Calculated properties

When interstitially incorporated Al in amorphous GeSe (lowest-energy site per supercell, averaged over supercells) is calculated with PBEsol on r²SCAN geometries (remark: not checked against measurements; a learned potential made the glass), the ε(+/3+) − Ev is 0.02 eV.
We ran DD-r²SCAN on Tc on Si's site in zinc-blende SiGe (F-43m) (an ordered alloy, in its lowest form at each charge) (remark: not checked against measurements) and found that its acceptor ionization energy (-/0) is 0.40 eV, its pressure coefficient of ε(0/-1) − EV is -5 meV/GPa and its pressure coefficient of the depth of the (0/-1) charge transition level below the conduction band edge is -11 meV/GPa.
When self-trapped holes (a peroxide at charge +2) in amorphous In-Ga-Zn oxide (In:Ga:Zn = 1:1:2) (mean over sites at the top of the valence band) is calculated with r²SCAN (remark: a learned potential made the glass; not checked against measurements, and a related check on crystals missed), the ε(0/2+) − Ev is -0.23 eV.
We ran HSE06 on a nearest-neighbor B_Be–Li_Be pair in wurtzite BeO (No. 186) (ground-state configuration in each charge state) (remark: not checked against measurements) and found that its ε(0/+) − Ev is 0.32 eV, its pressure coefficient of ε(+1/0) − EV is -7 meV/GPa and its pressure coefficient of the depth of the (+1/0) charge transition level below the conduction band edge is 57 meV/GPa.
When the Sn_Mg defect in ordered Mg0.25Zn0.75Se (No. 215) (ordered alloy) is calculated with G0W0@r²SCAN + r²SCAN relaxation energies (remark: the host's gap may be too narrow; not converged with the cell's size; not checked against measurements), the ε(+/2+) − Ev is 1.59 eV and the ε(0/+) − Ev is 1.91 eV.
When a magnesium-for-silicon substitution complexed with a vanadium-for-silicon substitution in 4H-SiC (ground-state configuration in each charge state) is calculated with DD-r²SCAN (remark: its two charges lie on unlike sites or axes; not checked against measurements), the acceptor ionization energy (-/0) is 0.95 eV, the pressure coefficient of ε(0/-1) − EV is 1 meV/GPa and the pressure coefficient of the depth of the (0/-1) charge transition level below the conduction band edge is 2 meV/GPa.
We ran DD-r²SCAN on Fe on Ge's site in diamond-cubic Ge (Fd-3m) (in its lowest form at each charge) (remark: the spin is unsure) and found that its ε(2-/-) − Ev is 0.61 eV, its pressure coefficient of ε(-1/-2) − EV is 9 meV/GPa and its pressure coefficient of the depth of the (-1/-2) charge transition level below the conduction band edge is 40 meV/GPa. Measurements on Ge (Fd-3m) find a defect level above the valence band of 0.34 eV (for Fe, double acceptor, first ionisation level).
We ran r²SCAN with HSE06 band edges on the Nb_La defect in cubic La2O3 (No. 206) (substitutional on Wyckoff letter d (multiplicity 24), surrounded by 6 oxygen atoms averaging 2.45 Å away) (remark: less sure for a partly filled d or f shell; r2SCAN misplaces the host's 4f levels; a charge may not be stable; the host's gap may be too narrow) and found that its ε(+/2+) − Ev is 3.98 eV, its Ec − ε(+/2+) is 0.94 eV, its ε(0/+) − Ev is 4.09 eV, its donor ionization energy (0/+) is 0.84 eV, its ε(2-/-) − Ev is 4.71 eV and its Ec − ε(2-/-) is 0.22 eV.
When the Fe_i defect in ordered Ga0.25Al0.75P (No. 215) (ordered alloy) is calculated with HSE06 (remark: a lower state may be missing; less sure for a partly filled d or f shell; this method missed its lab check), the ε(+/2+) − Ev is 0.64 eV, the Ec − ε(+/2+) is 1.67 eV, the ε(0/+) − Ev is 1.92 eV and the donor ionization energy (0/+) is 0.38 eV.
We ran DD-r²SCAN on a nearest-neighbor As_N–N_i pair in wurtzite GaN (No. 186) (spin magnetic moments of 0 and 1 μB in charge states +1 and 0, respectively, metastable in charge state +1) (remark: the pair isn't bound at some charges) and found that its ε(0/+) − Ev is 1.62 eV and its donor ionization energy (0/+) is 2.08 eV.
When the Re_Al defect in luzonite Ga0.75Al0.25As (ordered alloy) is calculated with DD-RSH-CAM (remark: spin-orbit coupling matters here, and is left out; less sure for a partly filled d or f shell; a charge may not be stable), the ε(+/2+) − Ev is 0.06 eV and the Ec − ε(+/2+) is 1.83 eV.
We ran HSE06 on a nearest-neighbor C_Si–Hf_Si pair in beta-Si3N4 (ground-state configuration in each charge state) (remark: its two charges lie on unlike sites or axes; not checked against measurements) and found that its ε(0/+) − Ev is 0.70 eV, its pressure coefficient of ε(+1/0) − EV is -12 meV/GPa and its pressure coefficient of the depth of the (+1/0) charge transition level below the conduction band edge is 26 meV/GPa.
When interstitial Ru in Si2CN4 (Aea2) is calculated with G0W0@r²SCAN + r²SCAN relaxation energies (remark: a lower state may be missing; less sure for a partly filled d or f shell; the host's gap may be too narrow; not converged with the cell's size; not checked against measurements), the ε(0/+) − Ev is 3.04 eV and the ε(2-/0) − Ev is 4.45 eV.
When Hf on Pt's site in free-standing monolayer 1T-PtSe2 is calculated with HSE06 (remark: such values missed their lab check), the ε(0/+) − Ev is -0.14 eV, the donor ionization energy (0/+) is 2.12 eV, the CTL (+1/0) w.r.t. vacuum is -6.27 eV, the acceptor ionization energy (-/0) is 2.13 eV, the Ec − ε(-/0) is -0.15 eV and the CTL (0/-1) w.r.t. vacuum is -4.00 eV.
We ran DD-r²SCAN on a nearest-neighbor Si_Ga–V_Ga pair in zinc-blende GaAs (No. 216) (ground-state configuration in each charge state) and found that its ε(2-/-) − Ev is 0.53 eV, its pressure coefficient of ε(-1/-2) − EV is -5 meV/GPa and its pressure coefficient of the depth of the (-1/-2) charge transition level below the conduction band edge is 119 meV/GPa.
When the Pd_i defect in B4C (No. 8) is calculated with G0W0@r²SCAN + r²SCAN relaxation energies (remark: a lower state may be missing; less sure for a partly filled d or f shell; the host's gap may be too narrow; not converged with the cell's size; not checked against measurements), the ε(0/+) − Ev is 0.76 eV.
We ran DD-RSH-CAM on the Pt_i defect in cristobalite-like GeSe2 (No. 122) (remark: a lower state may be missing; spin-orbit coupling matters here, and is left out; less sure for a partly filled d or f shell; a charge may not be stable; this method missed its lab check) and found that its ε(4-/2-) − Ev is 2.77 eV and its Ec − ε(4-/2-) is 0.08 eV.
We ran r²SCAN+rVV10 with HSE06 band edges + a hydrogenic model with r²SCAN's band mass on Cd on Al's site in In3AlAs4 (P-43m) (an ordered alloy) (remark: spin-orbit coupling matters here, and is left out; this method missed its lab check) and found that its acceptor ionization energy (-/0) is 0.04 eV and its Ec − ε(-/0) is 0.99 eV.
We ran HISS on the Au_Zr defect in monoclinic ZrO2 (No. 14) (spin magnetic moments of 1 and 0 μB in charge states -2 and -3, respectively, metastable in charge state -2) (remark: it has rearranged away from the named sites; this method missed its lab check) and found that its ε(3-/2-) − Ev is 3.69 eV and its Ec − ε(3-/2-) is 2.45 eV.
We ran HSE06 on the Mg_Si defect in HfSiO4 (No. 141) (remark: the host's gap may be too narrow) and found that its ε(+/2+) − Ev is 1.04 eV, its Ec − ε(+/2+) is 6.21 eV, its ε(2-/+) − Ev is 1.70 eV and its Ec − ε(2-/+) is 5.54 eV.
When a nearest-neighbor Cd_Ga–V_Ga pair in zinc-blende GaP (No. 216) (ground-state configuration in each charge state) is calculated with r²SCAN (remark: the pair may not be bound; not checked against measurements), the ε(3-/2-) − Ev is 0.99 eV, the pressure coefficient of ε(-2/-3) − EV is 43 meV/GPa and the pressure coefficient of the depth of the (-2/-3) charge transition level below the conduction band edge is -62 meV/GPa.
When Sn adatom on free-standing monolayer phosphorene is calculated with HSE06 (remark: such values missed their lab check), the ε(0/+) − Ev is 0.69 eV, the donor ionization energy (0/+) is 0.91 eV, the CTL (+1/0) w.r.t. vacuum is -4.77 eV, the acceptor ionization energy (-/0) is 1.92 eV, the Ec − ε(-/0) is -0.32 eV and the CTL (0/-1) w.r.t. vacuum is -3.54 eV.
We ran r²SCAN+rVV10 on La substituting for Mo in free-standing monolayer 2H-MoSe2 (remark: such values missed their lab check) and found that its ε(0/+) − Ev is -0.21 eV, its donor ionization energy (0/+) is 1.79 eV, its CTL (+1/0) w.r.t. vacuum is -5.79 eV, its acceptor ionization energy (-/0) is 0.79 eV, its Ec − ε(-/0) is 0.78 eV and its CTL (0/-1) w.r.t. vacuum is -4.79 eV.
When Br on F's site in rutile MgF2 (P42/mnm) is calculated with DD-RSH-CAM (remark: an unsure finite-size correction; the carriers may be the host's own; a charge may not be stable; the host's gap may be too wide), the ε(4+/5+) − Ev is 1.43 eV and the Ec − ε(4+/5+) is 12.79 eV.
We ran HISS on Al on Hf's site next to a vacancy of O in monoclinic HfO2 (P21/c) (on the O site with 3 Hf neighbours at a mean 2.08 Å, net spin 1 μB at charge 0 and 0 μB at charge -1, in a metastable form at charge -1) (remark: this method missed its lab check) and found that its acceptor ionization energy (-/0) is 5.57 eV and its Ec − ε(-/0) is 1.01 eV.
We ran HSE06 on Bi on Se's site in wurtzite CdSe (P63mc) (remark: spin-orbit coupling matters here, and is left out; not checked against measurements) and found that its ε(+/3+) − Ev is 0.41 eV, its Ec − ε(+/3+) is 1.17 eV, its ε(0/+) − Ev is 0.57 eV, its donor ionization energy (0/+) is 1.02 eV, its acceptor ionization energy (-/0) is 1.07 eV and its Ec − ε(-/0) is 0.51 eV.
When a nearest-neighbor F_O–Zn_Al pair in alpha-Al2O3 (No. 167) (ground-state configuration in each charge state) is calculated with DD-r²SCAN (remark: its two charges lie on unlike sites or axes; not checked against measurements), the ε(2-/0) − Ev is 8.89 eV, the pressure coefficient of ε(0/-2) − EV is 18 meV/GPa and the pressure coefficient of the depth of the (0/-2) charge transition level below the conduction band edge is 32 meV/GPa.
We ran HISS on the Ir_In defect in c-In2O3 (indium site having 6 oxygen neighbours, mean distance 2.18 Å, excess of spin-up over spin-down worth 2 μB at charge +2 and 1 μB at charge +1) (remark: this method missed its lab check) and found that its ε(+/2+) − Ev is 1.46 eV and its Ec − ε(+/2+) is 2.09 eV.
When lead on the nitrogen site in freestanding monolayer h-BN is calculated with rev-vdW-DF2 (remark: such values missed their lab check), the ε(+/2+) − Ev is -1.90 eV, the CTL (+2/+1) w.r.t. vacuum is -7.87 eV, the ε(0/+) − Ev is 0.95 eV, the CTL (+1/0) w.r.t. vacuum is -5.03 eV, the acceptor ionization energy (-/0) is 3.17 eV and the CTL (0/-1) w.r.t. vacuum is -2.80 eV.
When the P_i defect in orthorhombic YF3 (No. 62) is calculated with G0W0@r²SCAN + r²SCAN relaxation energies (remark: a lower state may be missing; a charge may not be stable; an unsure finite-size correction; the carriers may be the host's own; the host's gap may be too narrow; not converged with the cell's size; not checked against measurements), the ε(5-/4-) − Ev is 11.39 eV.
We ran HSE06 on Te on Se's site in MgZnSe2 (P-4m2) (an ordered alloy) (remark: a charge may not be stable; the host's gap may be too narrow) and found that its ε(0/2+) − Ev is 0.04 eV and its Ec − ε(0/2+) is 2.91 eV.
When the Mn_i defect in monoclinic As2Se3 is calculated with r²SCAN+rVV10 with HSE06 band edges (remark: a lower state may be missing; less sure for a partly filled d or f shell), the ε(0/2+) − Ev is 1.26 eV, the Ec − ε(0/2+) is 0.73 eV, the acceptor ionization energy (-/0) is 1.39 eV and the Ec − ε(-/0) is 0.61 eV.